Task: estimate the HSE06+D3(BJ) result for CAl4Cl6O (R3m).
Answer: calculated energy gap 3.34 eV

Q: What does HSE06+D3(BJ) give for C4H12F2CuN20 (P4nc)?
A: The atomic volume is 9.1 Å³ per atom.

Task: estimate the PET-OMat-S (machine-learned potential) result for GaIn3O16P4 (C2, No. 5).
Answer: atomic volume 9.8 Å³ per atom

Q: What does HSE give for CoOY3 (P4/mbm, No. 127) (remark: doubtful: it includes the strain energy of another functional's geometry)?
A: The enthalpy of formation is -1.09 eV/atom.

Q: What does r²SCAN give for CoFeTa10 (I4/mmm, No. 139)?
A: The atomic volume is 16.9 Å³ per atom.

Task: estimate the WC result for AlSc5Zn4 (P4/mmm, No. 123).
Answer: DOS within ~0.2 eV of EF 0.838 states/eV per atom

Q: What does PET-MAD-S 1.6 (machine-learned potential) give for GaPbPt10 (Pmmm, No. 47)?
A: The arithmetic mean of the Voigt and Reuss shear moduli is 43.81 GPa, the Young's modulus (Voigt–Reuss–Hill average) is 122.1 GPa, the VRH Poisson's ratio is 0.394, the isotropic aggregate VP is 3.589 km/s, the polycrystalline transverse sound velocity is 1.502 km/s and the ΘD (elastic) is 201.3 K.

Q: What does TASK give for AsGaO3 (P4mm, No. 99)?
A: The direction-averaged hole mass mh (harmonic mean) is 0.977 mₑ.

Task: estimate the PBEsol+DMFT result for RuOCl2 (Immm) (at 6 GPa).
Answer: maximum PM-phase persistent d-shell moment 0.089 Bohr magnetons, max. instantaneous d moment 1.506 Bohr magnetons and quasiparticle mass enhancement 1.175

Q: What does GFN1-xTB (tight binding) give for CSi5 (C222, No. 21) ((010)-plane biaxial strain: +1.5%) (remark: doubtful: the gap is so narrow that the bands may be crossed or inverted)?
A: The calculated energy gap is 0.05 eV.

Q: What does r2SCAN+SOC give for Sn5C4O (Immm)?
A: The DOS within ~0.2 eV of EF is 0.135 states/eV per atom.

Q: What does PET-OMat-S (machine-learned potential) give for Al5PRu6 (Immm, No. 71)?
A: The atomic volume is 13.3 Å³ per atom.

Q: What does r2SCAN+rVV10 give for Bi4SSeTe4 (R3m, No. 160) (uniaxial strain ε = +2% along [11-20])?
A: The mean ε_trans is -0.690 %.

Task: estimate the MACE-MPA-0 (machine-learned potential) result for Ta4Ti5V (P4/mmm, No. 123).
Answer: arithmetic mean of the Voigt and Reuss shear moduli 20.80 GPa, Young's modulus (Voigt–Reuss–Hill average) 59.35 GPa, elastic stiffness c11 146.0 GPa, elastic stiffness c12 137.4 GPa, elastic stiffness c13 116.5 GPa and elastic stiffness c33 178.3 GPa

Q: What does r²SCAN give for GeSn (C2/m, No. 12) (biaxially strained by +1.6% in the (001) plane, cell otherwise fixed)?
A: The DOS within ~0.2 eV of EF is 0.024 states/eV per atom, the energy relative to the unstrained structure is 5.324 meV/atom and the average in-plane stress (tensile positive) is 1.943 GPa.

Q: What does PET-OMat-S (machine-learned potential) give for Ta7Ni (Im-3m)?
A: The atomic volume is 17.3 Å³ per atom.